{"formula": "rhombohedral Mg3CdS4", "sg": "R3m", "case": "point defect S_i^×, -1.5% biaxial strain in the (111) plane, 32-atom supercell", "xc": "mBJ", "calculated widest gap near the Fermi level [eV]": 3.702, "calculated gap between filled and empty levels [eV]": 3.702}